Formula  Symmetry  Method  Remark  Result
ScNiBi2  P4/nmm  mBEEF  -  density of states within about 0.2 eV of the Fermi energy 0.574 states/eV per atom
SrNiPdAlSi  Pma2  r²SCAN  -  calculated density 5.662 g cm⁻³; average nearest-neighbour interatomic distance 2.575 Å; a 5.907 Å; b 10.22 Å; c-axis length 5.979 Å; ⟨d⟩ from the Al site to its 7 NNs 2.691 Å
BaSiN2O8  C2/m  BEEF-vdW  doubtful  hole effective mass (harmonic mean over directions) 2.191 m₀
indium(I) selenide  Fmm2  r²SCAN  -  density of states within about 0.2 eV of the Fermi energy 0.236 states/eV per atom; ⟨v_F⟩ 6.998 10⁵ m/s